Computed values

Calculations on ZnNi2Ge3 (space group C2221) with r2SCAN yield a formation energy of -0.15 eV per atom.
Calculations on W4Sc9O26 (space group C2/m) with r2SCAN+U yield a formation energy of -3.16 eV per atom.
Calculations on PdTa7Te (space group P4/nmm) with rev-vdW-DF2 yield a formation energy of -0.15 eV per atom.
Calculations on Ba2In5As5 (space group Pnma) with r2SCAN+rVV10 yield a formation energy of -0.74 eV per atom.
Calculations on LiBaP (space group P63/mmc) with r2SCAN+rVV10 yield a formation energy of -1.12 eV per atom.
With r2SCAN, we obtain for AgTaO3 (space group Pnn2) a formation energy of -2.15 eV per atom.
With r2SCAN+rVV10, we obtain for GaCsC7Sb2 (space group C2/m) a formation energy of -0.12 eV per atom.
Calculations on Zr3O (space group P63/mmc) with r2SCAN yield a formation energy of -1.36 eV per atom.
With r2SCAN, we obtain for GaTa3 (space group P4/nmm) a formation energy of -0.02 eV per atom.
Calculations on Cu23O12 (space group P-3m1) with HSE06 yield a formation energy of -0.47 eV per atom.
With r2SCAN, we obtain for Ba8Pd8O23 (space group P-1) (no spin) a formation energy of -1.65 eV per atom.
With r2SCAN, we obtain for Ti2La2SiO9 (space group C2/m) a formation energy of -3.54 eV per atom.
Experimentally, TeO3 (R-3c) has a formation enthalpy of -0.911 eV/atom. Calculations on TeO3 (space group P42/nmc) with r2SCAN yield a formation energy of -0.93 eV per atom.
Calculations on Ir2PbS4 (space group Fd-3m) with r2SCAN yield a formation energy of -0.42 eV per atom.
With r2SCAN+rVV10, we obtain for MoSnO4F2 (space group P-1) a formation energy of -2.24 eV per atom.
Calculations on Ni7Dy3B2 (space group P63/mmc) with r2SCAN yield a formation energy of -0.52 eV per atom.
Calculations on In2HgSiSe4S2 (space group P-4) with r2SCAN+rVV10 yield a formation energy of -0.54 eV per atom.
In the lab, GeSe2 (phase not stated) shows a formation enthalpy of -90 kJ/mol, or -0.311 eV/atom (298 K). Calculations on GeSe2 (space group P21/c) with r2SCAN+D4 yield a formation energy of -0.30 eV per atom.
With r2SCAN, we obtain for LaSiO2N (space group C2/c) a formation energy of -2.88 eV per atom.
With r2SCAN, we obtain for AcFeO3 (space group Pm-3m) a formation energy of -2.78 eV per atom.
With r2SCAN, we obtain for MoGaAl (space group Cmcm) a formation energy of -0.25 eV per atom.
With r2SCAN, we obtain for Nb2Ge (space group Pnnm) a formation energy of -0.45 eV per atom.
With r2SCAN+D4, we obtain for AgCuSb2S4 (space group P21/m) a formation energy of -0.28 eV per atom.
With r2SCAN, we obtain for TlUO3 (space group Pm-3m) a formation energy of -2.77 eV per atom.
Calculations on TcTa2RhBi12O28 (space group P1) with HSE06 yield a formation energy of -1.41 eV per atom.
Calculations on Ni16Ge15Bi (space group Pm) with r2SCAN yield a formation energy of -0.22 eV per atom.
Calculations on Ag3Ge5As6 (space group I-4) with r2SCAN yield a formation energy of -0.03 eV per atom.
With r2SCAN, we obtain for CaSrBN2F (space group Pnma) a formation energy of -2.08 eV per atom.
With HSE06, we obtain for Ba3Sc2O5F2 (space group I4/mmm) a formation energy of -3.42 eV per atom.
With r2SCAN, we obtain for Hf8O15F2 (space group P-1) a formation energy of -3.81 eV per atom.
Calculations on PbCdMg14 (space group P-3m1) with r2SCAN yield a formation energy of 0.00 eV per atom.
With r2SCAN, we obtain for TiZnNa2O4 (space group Pc) a formation energy of -2.39 eV per atom.